DFT results

| compound | symmetry | case | functional | remark | result |
|---|---|---|---|---|---|
| CsRbPdSe2 | C2/m | C2/m order with 43% unlike pairs | r²SCAN | - | ΔH<sub>f</sub> -1.1 eV per atom |
| Hg2 In1 Y2 | #127 | -4.5% (100) biaxial strain, out-of-plane dimension fixed | PET-MAD-S 1.6 (machine-learned potential) | - | strain energy per atom 50.07 meV/atom; mean in-plane stress σ<sub>∥</sub> (positive = tensile) -7.616 GPa |
| double perovskite Sr<sub>2</sub>AlTaO<sub>6</sub> | #225 | - | RS-DDH | - | theoretical minimum vertical band gap 5.774 eV |
| Hg1 Pb5 Se3 Te3 | #156 | - | HSE06 | - | ΔH<sub>f</sub> -0.4 eV per atom |
| Cl5 Cu1 Fr2 | #123 | (001) in-plane biaxial strain of +1.5% | HSE06 | doubtful: the k-mesh, or the interpolation on it, may be too coarse | magnetization M 0.1 μ_B/atom |
| Ge2 W1 | #139 | (110) in-plane biaxial strain of +2.4% | r²SCAN | - | near-Fermi-level density of states (DOS, window half-width ≈ 0.2 eV) 0.260 states/eV per atom; average Fermi velocity 4.545 10⁵ m/s; strain energy per atom 23.73 meV/atom; mean in-plane stress σ<sub>∥</sub> (positive = tensile) 9.819 GPa |
| Co2PdNi9 | P4/mmm | - | SevenNet-0 (machine-learned potential) | - | ΔH<sub>f</sub> 0.1 eV per atom |
| C10H5Cl2NO2 | P-1 | at 1 GPa | rVV10 | doubtful: two programs disagree under rVV10 | directionally averaged hole effective mass (harmonic mean) 4.398 mₑ |